First-principles data

r2SCAN on HSE06 geometries gives a pair made of substitutional O on the N site and substitutional Li on the Al site in wurtzite aluminium nitride (P6_3mc, no. 186) (charge 0, spin 1/2, about Cs symmetry, nucleus: Al with 4 N at 1.87 to 1.89 Å, 1.89 Å from the atom with the most spin) (remark: the isotropic part lacks core polarization) an isotropic ²⁷Al HFCC of -25.3 MHz and a ²⁷Al anisotropic hyperfine constant b (A∥ = a + 2b) of 1.01 MHz.

r2SCAN on HSE06 geometries gives a pair made of H in an interstitial position and substitutional Si on the Al site in θ-aluminium oxide (charge +1, spin 1/2, on the Al site with 4 O at a mean 1.77 Å, about C1 symmetry, nucleus: Al with 6 O at 1.86 to 1.99 Å, 4.0 Å from the atom with the most spin) (remark: this charge is never the stable one; the isotropic part lacks core polarization) an isotropic ²⁷Al HFCC of 20.6 MHz and a ²⁷Al anisotropic hyperfine constant b (A∥ = a + 2b) of 1.62 MHz.